| Compound | System | Theory | Remark | Result |
|---|---|---|---|---|
| underdense amorphous InGaZnO4 of density 4.75 g/cm³ | Ga atom (bonded to 4 O; 2.32 Å from the defect) at interstitial H (charge -1; as a hydroxyl; nearest metals Zn at 2.3 Å, Ga at 2.3 Å, In at 2.6 Å, In at 2.8 Å and In at 2.8 Å) | DFT-r2SCAN | such values missed their lab check; a learned potential made the glass; it may ionize in a larger cell; metals trap two of the electrons, and in HSE06 such forms are almost never as stable as charge +1; includes a lasting rearrangement of the glass | C_Q(⁷¹Ga) 12.6 MHz; asymmetry parameter of the nuclear quadrupole interaction 0.62 |
| low-density amorphous form of SiO2 | one He atom, single-cell bottleneck in a ring containing 9 silicon and 9 oxygen atoms, center-to-nearest-atom distance 2.69 Å in the pristine glass, closest approach 2.71 Å between He and O | rev-vdW-DF2 on r²SCAN+rVV10 geometries | not checked against measurements; the glass is a bond-switching model | energy barrier for permeation from the gas phase to the highest saddle point on the most favourable path through the glass 0.00 eV; E_TS − E_min for diffusion (TS: highest point of the easiest path through the glass, min: lowest-energy site) 0.05 eV |